Calculated properties

r2SCAN+rVV10 with HSE06 band edges predicts that Fm-3m Au(110) on R-3m NaHF2(01-12) (remark: this method failed a lab check: a barrier's change between two metals on one substrate) has an electron barrier of 3.99 eV and a hole barrier of 5.42 eV. r2SCAN+rVV10 with HSE06 band edges predicts that a tantalum(100) (Im-3m)/InGaO$_{3}$(10-12) (P6$_{3}$/mmc) Schottky contact (remark: this method failed a lab check: a barrier's change between two metals on one substrate) has an electron barrier of -0.219 eV and a hole barrier of 3.52 eV. r2SCAN+rVV10 with HSE06 band edges gives a bismuth(01-15) (R-3m)/magnesium metagermanate (11-1) (C2/c) Schottky contact, coincidence cell 3 (remark: this method failed a lab check: a barrier's change between two metals on one substrate) an electron barrier of 2.29 eV and a hole barrier of 2.29 eV. r2SCAN+rVV10 with HSE06 band edges gives Ir(001) on ZrO2-ended BaZrO3(001) (cubic perovskite structure) an electron barrier of 2.22 eV. r2SCAN+rVV10 with HSE06 band edges gives a molybdenum(100) (Im-3m)/AlInN$_{2}$(010) (Pmc2$_{1}$) [wurtzite (10-10)] Schottky contact (remark: this method failed a lab check: a barrier's change between two metals on one substrate) an electron barrier of 0.627 eV and a hole barrier of 1.89 eV. r2SCAN+rVV10 with HSE06 band edges gives an yttrium phosphide (100) (Fm-3m)/silicon(100) (Fd-3m) Schottky contact (remark: this method failed a lab check: a barrier's change between two metals on one substrate) an electron barrier of 0.443 eV and a hole barrier of 0.672 eV. r2SCAN+rVV10 with HSE06 band edges predicts that a lithium(111) (Im-3m)/molybdenum disulfide (0001) (P6$_{3}$/mmc) Schottky contact (remark: this method failed a lab check: a barrier's change between two metals on one substrate) has an electron barrier of 0.495 eV and a hole barrier of 0.952 eV. r2SCAN+rVV10 with HSE06 band edges gives a gold(100) (Fm-3m)/barium orthoplumbate (001) (I4/mmm) Schottky contact (remark: this method failed a lab check: a barrier's change between two metals on one substrate) an electron barrier of 0.215 eV and a hole barrier of 2.19 eV. r2SCAN+rVV10 with HSE06 band edges predicts that Rh(111) on SrMoO4(112) (scheelite structure) has an electron barrier of 1.31 eV. r2SCAN with HSE06 band edges gives the germanium(110)–cobalt interface an electron barrier of 0.627 eV and a hole barrier of 0.0260 eV. Experimentally, Co on Ge has a Schottky barrier for electrons of 0.5 eV (300 K, n-type; average where reported values spread). r2SCAN+rVV10 with HSE06 band edges predicts that a tantalum carbide (100) (Fm-3m)/antimony trisulfide (100) (Pnma) Schottky contact (remark: this method failed a lab check: a barrier's change between two metals on one substrate) has an electron barrier of 0.226 eV and a hole barrier of 1.56 eV. r2SCAN+rVV10 with HSE06 band edges gives the bismuth(01-12)/1L arsenene contact (remark: this method failed a lab check: a barrier's change between two contacts, against spectra) an electron barrier of 0.707 eV and a hole barrier of 1.40 eV. r2SCAN+rVV10 with HSE06 band edges predicts that P4132 Mo3Al2C(110) on P-4m2 AlInP2(100) [zincblende (110)] (remark: this method failed a lab check: a barrier's change between two metals on one substrate) has an electron barrier of 1.10 eV and a hole barrier of 1.09 eV. r2SCAN+rVV10 with HSE06 band edges predicts that a gold(111) (Fm-3m)/Ca$_{2}$ZnN$_{2}$(110) (I4/mmm) Schottky contact, coincidence cell 2 (remark: this method failed a lab check: a barrier's change between two metals on one substrate) has an electron barrier of 0.578 eV and a hole barrier of 1.02 eV. r2SCAN+rVV10 with HSE06 band edges gives a TiW(100) (Fd-3m) [bcc (100)]/boron arsenate (100) (I-4) Schottky contact (remark: this method failed a lab check: a barrier's change between two metals on one substrate) an electron barrier of 1.88 eV and a hole barrier of 4.86 eV. r2SCAN+rVV10 with HSE06 band edges gives gold(111)/polar orthorhombic hafnia-structured zirconia(100) an electron barrier of 1.77 eV. Experiment gives Au on ZrO2 a Schottky barrier for electrons of 3.5 eV (ALD film on (100) Si, internal photoemission). r2SCAN+rVV10 with HSE06 band edges predicts that a titanium diboride (0001) (P6/mmm)/antimony trisulfide (100) (Pnma) Schottky contact (remark: this method failed a lab check: a barrier's change between two metals on one substrate) has an electron barrier of 1.41 eV and a hole barrier of 0.375 eV. r2SCAN+rVV10 with HSE06 band edges gives a copper(100) (Fm-3m)/AgYTe$_{2}$(001) (P-42$_{1}$m) Schottky contact (remark: this method failed a lab check: a barrier's change between two metals on one substrate) an electron barrier of 0.488 eV and a hole barrier of 0.949 eV. r2SCAN+rVV10 with HSE06 band edges gives Fm-3m VN(100) on P63/mmc Al5C3N(0001) (remark: this method failed a lab check: a barrier's change between two metals on one substrate) an electron barrier of 0.869 eV and a hole barrier of 1.43 eV. r2SCAN+rVV10 with HSE06 band edges predicts that a lithium(110) (Im-3m)/zinc telluride (110) (F-43m) Schottky contact (remark: this method failed a lab check: a barrier's change between two metals on one substrate) has an electron barrier of 0.815 eV and a hole barrier of 1.22 eV. r2SCAN+rVV10 with HSE06 band edges predicts that a silicon ditelluride (0001) (P-3m1)/indium germanate (010) (C2/m) Schottky contact (remark: this method failed a lab check: a barrier's change between two metals on one substrate) has an electron barrier of 1.34 eV and a hole barrier of 2.54 eV. r2SCAN+rVV10 with HSE06 band edges predicts that the Cu$_{3}$Au(111)/1L indium monoselenide contact (remark: this method failed a lab check: a barrier's change between two contacts, against spectra) has an electron barrier of 0.288 eV and a hole barrier of 2.12 eV. r2SCAN+rVV10 with HSE06 band edges predicts that a Pd$_{7}$Se$_{2}$(10-1) (P2$_{1}$/c)/beryllium aluminate (101) (Pnma) Schottky contact (remark: this method failed a lab check: a barrier's change between two metals on one substrate) has an electron barrier of 4.82 eV and a hole barrier of 3.59 eV. r2SCAN with HSE06 band edges predicts that Be on Ge(110) has an electron barrier of 0.336 eV and a hole barrier of 0.317 eV. r2SCAN with HSE06 band edges gives Pd2Si on InGaAs2(001) (remark: this method failed a lab check: a barrier's change between two contacts on one III–V crystal; this method failed a lab check: a barrier's change between two nitrides or other such compounds on Si or Ge) an electron barrier of -0.0101 eV and a hole barrier of 0.529 eV. r2SCAN+rVV10 with HSE06 band edges gives the titanium diselenide/1L phosphorene contact (remark: this method failed a lab check: a barrier's change between two contacts, against spectra) an electron barrier of 1.26 eV and a hole barrier of 0.256 eV. r2SCAN+rVV10 with HSE06 band edges predicts that Fm-3m TiN(100) on Pnnm RuP2(101) (remark: this method failed a lab check: a barrier's change between two metals on one substrate) has an electron barrier of 0.0270 eV and a hole barrier of 1.02 eV. r2SCAN+rVV10 with HSE06 band edges predicts that the iridium oxide (110)/1L tin disulfide contact (remark: this method failed a lab check: a barrier's change between two contacts, against spectra) has an electron barrier of 0.927 eV and a hole barrier of 1.54 eV. r2SCAN+rVV10 with HSE06 band edges predicts that a platinum(100) (Fm-3m)/HZO(101) (P-1) [baddeleyite (-101)] Schottky contact (remark: this method failed a lab check: a barrier's change between two metals on one substrate) has an electron barrier of 2.71 eV and a hole barrier of 2.66 eV. r2SCAN with HSE06 band edges predicts that NiSi2 on AlSb(110) (remark: this method failed a lab check: a barrier's change between two contacts on one III–V crystal; this method failed a lab check: a barrier's change between two nitrides or other such compounds on Si or Ge) has an electron barrier of 0.910 eV and a hole barrier of 0.661 eV. r2SCAN+rVV10 with HSE06 band edges predicts that a Cu$_{6}$Sn$_{5}$(001) (C2/c)/hafnium oxide (001) (P4$_{2}$/nmc) Schottky contact (remark: this method failed a lab check: a barrier's change between two metals on one substrate) has an electron barrier of 1.32 eV and a hole barrier of 4.99 eV. r2SCAN+rVV10 with HSE06 band edges predicts that an aluminum(100) (Fm-3m)/barium magnesium fluoride (010) (Cmc2$_{1}$) Schottky contact (remark: this method failed a lab check: a barrier's change between two metals on one substrate) has an electron barrier of 2.36 eV and a hole barrier of 7.11 eV.